Calculated properties

## Fe3NiSi [R-3m]
r²SCAN results
ρ: 7.53 g/cc
formation energy with respect to competing phases: 22 meV per atom
E_coh per atom: 4.90 eV/atom
total DOS at the Fermi energy: 0.54 per eV per atom

## Bi2 Si1 Th3 [Fddd, No. 70]
r²SCAN results
ρ: 9.90 g/cc
formation energy with respect to competing phases: -1 meV per atom
E_coh per atom: 5.31 eV/atom
total DOS at the Fermi energy: 0.59 per eV per atom

## Y3Ni [Pnma]
r²SCAN results
ρ: 5.07 g/cc
formation energy with respect to competing phases: -11 meV per atom
E_coh per atom: 4.46 eV/atom
total DOS at the Fermi energy: 0.94 per eV per atom

## Bi1 Pd1 Sc1 [P6₃/mmc, No. 194]
r²SCAN results
ρ: 9.56 g/cc
E_coh per atom: 4.11 eV/atom
total DOS at the Fermi energy: 0.465 per eV per atom

## Al1 P1 Rb1 [C2/m, No. 12]
r²SCAN results
ρ: 3.07 g/cc
formation energy with respect to competing phases: 58 meV per atom
E_coh per atom: 3.16 eV/atom

## B1 Cu2 Ga1 Se4 [I4̄, No. 82]
r²SCAN results
ρ: 5.63 g/cc
formation energy with respect to competing phases: 36 meV per atom
E_coh per atom: 3.74 eV/atom

## Ca2 F2 S1 [P3̄m1, No. 164]
r²SCAN results
ρ: 2.89 g/cc
formation energy with respect to competing phases: 35 meV per atom
E_coh per atom: 5.27 eV/atom

## Ge3 Li1 Sb1 Te5 [Cm, No. 8]
r²SCAN results
ρ: 5.79 g/cc
formation energy with respect to competing phases: 49 meV per atom
E_coh per atom: 2.92 eV/atom